Simulation summary

| formula | symmetry | case | method | remark | result |
|---|---|---|---|---|---|
| Co2IrNi8 | C2/m | ε_[010] = -3%, uniaxial | PBEsol+DMFT | - | largest lasting magnetic moment of any d shell in the paramagnetic regime 1.180 μB; maximum instantaneous local moment of a d shell 1.724 μB; ratio of the quasiparticle effective mass to the band mass 2.344 |
| Ga2GeMn5 | I-4m2 | under biaxial strain of +2% in the (001) plane, other dimensions fixed | PBEsol+DMFT | not the ground state | largest lasting magnetic moment of any d shell in the paramagnetic regime 2.628 μB; maximum instantaneous local moment of a d shell 3.050 μB |
| HfS6SnV | P312 | - | PBEsol+DMFT | - | largest lasting magnetic moment of any d shell in the paramagnetic regime 0.837 μB; maximum instantaneous local moment of a d shell 1.882 μB; ratio of the quasiparticle effective mass to the band mass 1.680 |
| NiO4V | C2/m | uniaxial ε_[010] = +3%, ε_⊥ = 0 | PBEsol+DMFT | - | largest lasting magnetic moment of any d shell in the paramagnetic regime 0.863 μB; maximum instantaneous local moment of a d shell 1.451 μB; ratio of the quasiparticle effective mass to the band mass 3.176 |
| Ni3Te4 | R-3m | - | PBEsol+DMFT | - | largest lasting magnetic moment of any d shell in the paramagnetic regime 0.064 μB; maximum instantaneous local moment of a d shell 1.006 μB; ratio of the quasiparticle effective mass to the band mass 1.193 |
| AgSe8V6 | R-3 | - | PBEsol+DMFT | - | largest lasting magnetic moment of any d shell in the paramagnetic regime 0.732 μB; maximum instantaneous local moment of a d shell 2.006 μB; ratio of the quasiparticle effective mass to the band mass 1.770 |
| Mg2CrTaN4 | P2/m | - | PBEsol+DMFT | - | largest lasting magnetic moment of any d shell in the paramagnetic regime 2.796 μB; maximum instantaneous local moment of a d shell 3.034 μB |
| C12H12CrO6 | R3 | - | PBEsol+DMFT | - | largest lasting magnetic moment of any d shell in the paramagnetic regime 0.000 μB; maximum instantaneous local moment of a d shell 1.673 μB |